Calculated properties

(111)-oriented Si surface capped with H atoms, reaction SnCl2(g) + H* → SnHCl2* (insertion in a surface bond) at a surface Si atom, 1.15 nm² supercell
functional: HSE06-D3(BJ)//r2SCAN+rVV10 with a CCSD(T) cluster correction
remark: not checked against measurements
activation energy from the adsorbed state: 1.55 eV
energy of the transition state with respect to the infinitely separated reactants: 1.01 eV
E<sub>a</sub> (reverse): 1.54 eV
overall energy barrier (largest rise from any state to a subsequent one): 1.55 eV

otherwise H-passivated Si(110) surface, reaction CH3* + H* → CH4(g) (recombinative desorption) at two top atoms that face each other across a trough (Ge-CH3 and Ge-H), 1.25 nm² surface cell
functional: HSE06-D3(BJ)//r2SCAN+rVV10 with a CCSD(T) cluster correction
remark: r2SCAN+rVV10 missed its lab check on barriers; a state with two lone dangling bonds may have a lower, spin-polarized form
activation energy from the start of the reaction path: 2.81 eV